Computed values

With r²SCAN+rVV10, we obtain for Nb2 Se6 Ti1 (C2/m) a colour parameter L* of 64, a CIELAB red-green coordinate a* of 10, a b* value of 12 and a CIELAB chroma C* of 16.

With r2SCAN, we obtain for Ca1 Ge1 Rh2 (P6_3/mmc) a colour parameter L* of 83, a CIELAB red-green coordinate a* of -4, a b* value of 7 and a CIELAB chroma C* of 8.